DFT results

HSE06 gives Bi2 Br1 Nd1 O4 (space group P4/mmm, No. 123) (remark: 4f levels left out) a calculated bandgap energy of 2.12 eV.